DFT results

1. InGaZnO4 (amorphous, quench rate = 3 K/ps), O atom (bonded to 1 In and 2 Zn; to 2 In and 2 Zn without the defect; 2.57 Å from the defect) at an O vacancy (charge +2; the missing O was bonded to 2 In and 1 Ga; nearest metals In at 2.5 Å, In at 2.6 Å, Ga at 2.6 Å, Ga at 3.2 Å and Zn at 3.2 Å): r²SCAN (remark: not checked against measurements; a learned potential made the glass; without the cell's charged background, about 0.2 eV higher per unit of positive charge; with the core hole its sign may differ) initial-state O 1s core-level shift (CLS) from the mean O binding energy in the defect-free film 0.13 eV, initial-state contribution to the O 1s binding energy shift, referenced to the same atom with no defect present 0.07 eV
2. a-InGaO (In:Ga = 1:1), O atom (neighbours In at 2.14 Å (which has 6 O), In at 2.17 Å (6 O), In at 2.21 Å (5 O), In at 2.22 Å (5 O); 3.46 Å from the defect) at an O vacancy holding one H (charge +1; as H on metal; the missing O was bonded to 4 In; nearest metals In at 2.2 Å, In at 2.3 Å, In at 2.4 Å, In at 2.5 Å and In at 3.7 Å): r²SCAN (remark: not checked against measurements; a learned potential made the glass; without the cell's charged background, about 0.2 eV higher per unit of positive charge; with the core hole its sign may differ) initial-state O 1s core-level shift (CLS) from the mean O binding energy in the defect-free film 0.45 eV, initial-state contribution to the O 1s binding energy shift, referenced to the same atom with no defect present 0.70 eV